compound & space group & functional & remark & mixing energy relative to ZrO2 and SnO2 in the P42/nmc structure [meV per atom] \\
\hline
tetragonal Zr3SnO8 & I-42m, No. 121 & HSE06 & doubtful: it includes the strain energy of another functional's geometry & -12.13 \\
tetragonal ZrSnO4 & I41/a, No. 88 & SevenNet-0 (machine-learned potential) & doubtful: the cell and its end members may not have kept one structure & -21.31 \\